Calculated properties

At the LDA level, alpha-tin monoxide (P4/nmm, #129) (+1.6% biaxial (100) strain at constant perpendicular cell length) shows a strain energy E$_s$ of 2.166 meV atom⁻¹ and a mean in-plane normal stress in the tension-positive convention of 1.347 GPa.

At the LDA level, SiGe (Pmm2, #25) (+3% biaxial (001) strain at constant perpendicular cell length) shows a strain energy E$_s$ of 21.82 meV atom⁻¹ and a mean in-plane normal stress in the tension-positive convention of 5.239 GPa.

At the SevenNet-l3i5 (machine-learned potential) level, a sheet of VSeTe (+1.5% in-plane uniaxial strain perpendicular to the shortest lattice vector) shows a strain energy E$_s$ of 1.189 meV atom⁻¹ and a uniaxial stress (tension positive) of 0.741 N/m.

According to PET-MAD-S 1.6 (machine-learned potential), Tl-2201 (Cmce, #64) (biaxially strained by -1.6% in the (001) plane) has a strain energy E$_s$ of 4.130 meV atom⁻¹ and a mean in-plane normal stress in the tension-positive convention of -2.676 GPa.

According to LDA, Ga$_2$TeSe (P$\bar{6}$m2, #187) (biaxially strained by -1.2% in the (0001) plane) has a strain energy E$_s$ of 2.427 meV atom⁻¹ and a mean in-plane normal stress in the tension-positive convention of -1.267 GPa.

At the PBE level, BaCd2CSe (P3m1) (-1% biaxial strain in the (0001) plane) shows a strain energy E$_s$ of 1.431 meV atom⁻¹ and a mean in-plane normal stress in the tension-positive convention of -0.910 GPa.

At the PBE+D3(BJ) level, In$_3$Ga$_5$TeSe$_7$ (Cm, #8) (biaxially strained by +0.8% in the (100) plane) shows a strain energy E$_s$ of 0.825 meV atom⁻¹ and a mean in-plane normal stress in the tension-positive convention of 0.691 GPa.

At the PET-OMat-S (machine-learned potential) level, Hf3SiNb2N6 (P-3m1) (+0.5% uniaxial strain along [11-20]) shows a strain energy E$_s$ of 0.161 meV atom⁻¹ and a uniaxial stress (tension positive) of 0.933 GPa.

According to CHGNet 0.3.0 (machine-learned potential), CdZn2O3 (Cm) (+3% uniaxial strain along [100]) has a strain energy E$_s$ of 2.863 meV atom⁻¹ and a uniaxial stress (tension positive) of 2.264 GPa.

According to PET-OMat-S (machine-learned potential), HfTiNb$_2$N$_4$ (P2/m, #10) (+0.5% uniaxial deformation along [001]) has a strain energy E$_s$ of 0.195 meV atom⁻¹ and a uniaxial stress (tension positive) of 1.166 GPa.

At the SevenNet-l3i5 (machine-learned potential) level, Ag$_2$Mg$_2$CO (R3m, #160) (biaxially strained by +1.6% in the (0001) plane) shows a strain energy E$_s$ of 3.011 meV atom⁻¹ and a mean in-plane normal stress in the tension-positive convention of 1.815 GPa.

According to PBEsol, hexagonal cadmium selenide (biaxially strained by +0.8% in the (0001) plane) has a strain energy E$_s$ of 0.736 meV atom⁻¹ and a mean in-plane normal stress in the tension-positive convention of 0.655 GPa.

According to PBEsol, K$_2$TaNbO$_6$ (Pm, #6) (+4.5% uniaxial deformation along [001]) has a strain energy E$_s$ of 8.487 meV atom⁻¹ and a uniaxial stress (tension positive) of 4.195 GPa.

According to PBEsol, rock-salt sodium fluoride (Fm$\bar{3}$m, #225) (+1.5% biaxial (111) strain at constant perpendicular cell length) has a strain energy E$_s$ of 1.936 meV atom⁻¹ and a mean in-plane normal stress in the tension-positive convention of 1.612 GPa.

According to PBEsol, niobium(V) oxide (Pbam, #55) (+1% [010] uniaxial strain, lateral dimensions fixed) has a strain energy E$_s$ of 0.294 meV atom⁻¹ and a uniaxial stress (tension positive) of 0.596 GPa.

At the PBE level, InGaAs$_2$ (P3m1, #156) (biaxially strained by -1.5% in the (0001) plane) shows a strain energy E$_s$ of 4.716 meV atom⁻¹ and a mean in-plane normal stress in the tension-positive convention of -1.883 GPa.

According to r²SCAN, ScGaAl$_2$P$_4$ (P4/mmm, #123) (+3% biaxial (001) strain at constant perpendicular cell length) (remark: doubtful) has a strain energy E$_s$ of 21.22 meV atom⁻¹.

At the r²SCAN level, Cd$_3$SeTe$_2$ (Imm2, #44) (+1.5% biaxial (010) strain at constant perpendicular cell length) (remark: doubtful) shows a strain energy E$_s$ of 3.827 meV atom⁻¹.

At the CHGNet 0.3.0 (machine-learned potential) level, orthorhombic bismuth nickelate (+3% biaxial (001) strain at constant perpendicular cell length) shows a strain energy E$_s$ of 13.94 meV atom⁻¹ and a mean in-plane normal stress in the tension-positive convention of 5.770 GPa.

At the MACE-MPA-0 (machine-learned potential) level, W$_2$MoO$_9$ (Cmmm, #65) (biaxially strained by +3% in the (001) plane) shows a strain energy E$_s$ of 33.86 meV atom⁻¹ and a mean in-plane normal stress in the tension-positive convention of 10.93 GPa.

According to PET-OMat-S (machine-learned potential), SnSi3O8 (C2/m) (-3% biaxial strain in the (010) plane) has a strain energy E$_s$ of 22.47 meV atom⁻¹ and a mean in-plane normal stress in the tension-positive convention of -14.06 GPa.

At the LDA level, Cu$_2$TlSe$_2$O$_{10}$ (C2/m, #12) (biaxially strained by +3% in the (001) plane) shows a strain energy E$_s$ of 3.517 meV atom⁻¹ and a mean in-plane normal stress in the tension-positive convention of 1.341 GPa.

According to r2SCAN+rVV10, Se (P3121) (-3% biaxial strain in the (0001) plane) has a strain energy E$_s$ of 3.834 meV atom⁻¹ and a mean in-plane normal stress in the tension-positive convention of -0.724 GPa.

According to LDA, ZrCl4 (P2/c) (+2.25% shear strain between [010] and [001]) has a strain energy E$_s$ of 0.465 meV atom⁻¹ and a shearing stress of 0.267 GPa.

At the GFN1-xTB (tight binding) level, TiMoS4 (P-6m2) (-1.5% biaxial strain in the (0001) plane) (remark: doubtful: it relaxed to a cell whose proportions differ from the given one's by over 8%) shows a strain energy E$_s$ of 4.297 meV atom⁻¹ and a mean in-plane normal stress in the tension-positive convention of -2.896 GPa.

At the PET-OMat-S (machine-learned potential) level, Ba$_2$TiSnO$_6$ (P4/mmm, #123) (biaxially strained by -1.6% in the (100) plane) shows a strain energy E$_s$ of 6.824 meV atom⁻¹ and a mean in-plane normal stress in the tension-positive convention of -5.064 GPa.

At the MACE-MPA-0 (machine-learned potential) level, ScPb$_2$NbO$_6$ (Amm2, #38) (biaxially strained by -1% in the (001) plane) shows a strain energy E$_s$ of 2.157 meV atom⁻¹ and a mean in-plane normal stress in the tension-positive convention of -2.401 GPa.

At the non-SCC DFTB (tight binding) level, SiO2 (P3121) (+3.6% biaxial strain in the (0001) plane) (remark: doubtful) shows a strain energy E$_s$ of 7.115 meV atom⁻¹ and a mean in-plane normal stress in the tension-positive convention of 2.481 GPa.

According to SevenNet-l3i5 (machine-learned potential), MgZnO$_2$ (P$\bar{4}$m2, #115) (+2% biaxial (001) strain at constant perpendicular cell length) has a strain energy E$_s$ of 7.629 meV atom⁻¹ and a mean in-plane normal stress in the tension-positive convention of 4.747 GPa.

At the PBEsol level, Mg$_2$CdZnO$_4$ (P4/mmm, #123) (biaxially strained by +1.5% in the (001) plane) shows a strain energy E$_s$ of 3.348 meV atom⁻¹ and a mean in-plane normal stress in the tension-positive convention of 3.541 GPa.

At the PBEsol level, H$_4$NF (P6$_3$mc, #186) (+4.5% shear, axes [1$\bar{1}$00] and [0001]) shows a strain energy E$_s$ of 0.331 meV atom⁻¹ and a shearing stress of 0.220 GPa.

According to PET-OMat-S (machine-learned potential), CaY$_2$CrO$_6$ (R$\bar{3}$, #148) (biaxially strained by -3% in the (0001) plane) has a strain energy E$_s$ of 24.99 meV atom⁻¹ and a mean in-plane normal stress in the tension-positive convention of -10.69 GPa.